Simulation summary

formula & symmetry & case & functional & remark & surface formation energy [J m⁻²] \\
\hline
V3C & Pmmn & (100) surface, 6.2 Å film & r2SCAN+D3(BJ) & - & 3.14 \\
(101)-oriented Co$_{3}$Rh$_{2}$ surface & I4/mmm & t$_{film}$ = 7.7 Å & DFT (PBEsol) & - & 2.75 \\
CsFeGaF6 & P312 & (11-20) surface, 5.4 Å film & HSE06 hybrid DFT & - & 0.28 \\
(001)-oriented Sn$_{4}$AuNi surface & P2$_{1}$/c & t$_{film}$ = 9.9 Å & r2SCAN+rVV10 & - & 0.56 \\
Hf3CSb & Cmcm & (100) surface, 3.5 Å film & MACE-MPA-0 (machine-learned potential) & - & 1.88 \\
RbSnInCl6 & P312 & (11-20) surface, 14.1 Å film & r2SCAN meta-GGA & - & 0.08 \\
(010)-oriented Pt$_{2}$YLa surface & Amm2 & t$_{film}$ = 7.6 Å & DFT (PBEsol) & - & 1.28 \\
(100)-oriented molybdenum diphosphide surface & Cmc2$_{1}$ & t$_{film}$ = 4.7 Å & HSE06 hybrid DFT & doubtful: it includes the strain energy of another functional's geometry & 2.57 \\
(100)-oriented RhIr$_{3}$ surface & I4/mmm & t$_{film}$ = 5.7 Å & MACE-MPA-0 (machine-learned potential) & - & 2.76 \\
Ti2TaW2Mo4 & C2/m & (001) surface, 6.7 Å film & EAM (force field) & - & 1.71 \\
(11-20)-oriented ordered InTe$_{0.5}$Se$_{0.5}$ surface & R-3m & t$_{film}$ = 4.2 Å & GAM & - & 0.13 \\
HfZr2Ti2N5 & Immm & (001) surface, 15.6 Å film & DFT (PBEsol) & - & 2.89 \\
(010)-oriented TlRb$_{2}$Br$_{3}$ surface & Immm & t$_{film}$ = 10.1 Å & AM05 & doubtful: it includes the strain energy of another functional's geometry & 0.11 \\
(010)-oriented AlYN$_{2}$ surface & Pna2$_{1}$ & t$_{film}$ = 14.0 Å & optB88-vdW & doubtful: it includes the strain energy of another functional's geometry & 1.66 \\
(11-20)-oriented Pd$_{2}$Co$_{5}$Fe surface & P3m1 & t$_{film}$ = 5.1 Å & HSE06 hybrid DFT & doubtful: it includes the strain energy of another functional's geometry & 1.51 \\
ScPd2Cu & I4/mmm & (100) surface, 4.0 Å film & r2SCAN+SOC & - & 1.69 \\
YHOSe & P21/m & (100) surface, 15.4 Å film & HSE06 hybrid DFT & - & 0.48 \\
(100)-oriented NiTiGe$_{2}$ surface & P4/nmm & t$_{film}$ = 5.5 Å & HSE06 hybrid DFT & doubtful: it includes the strain energy of another functional's geometry & 1.85 \\
(11-20)-oriented ordered In$_{0.5}$Al$_{0.5}$As$_{0.5}$Sb$_{0.5}$ surface & R3m & t$_{film}$ = 10.8 Å & DFT (PBEsol) & - & 0.49 \\
(11-20)-oriented Ti$_{2}$HfC$_{2}$ surface & R-3m & t$_{film}$ = 6.3 Å & DFT (PBEsol) & - & 3.05 \\
SrPt3Si2 & P63/mmc & (10-10) surface, 3.6 Å film & SCAN+rVV10 & doubtful: it includes the strain energy of another functional's geometry & 1.82 \\
(010)-oriented HgNaSe surface & C2/m & t$_{film}$ = 13.4 Å & DFT-LDA & doubtful: it includes the strain energy of another functional's geometry & 0.26 \\
(010)-oriented CuRh$_{5}$Y$_{6}$ surface & Cmmm & t$_{film}$ = 7.2 Å & HSE06 hybrid DFT & doubtful: it includes the strain energy of another functional's geometry & 1.34 \\
(10-11)-oriented Ru$_{5}$Cr$_{8}$ surface & R-3m & t$_{film}$ = 11.8 Å & DFT (PBEsol) & - & 3.25 \\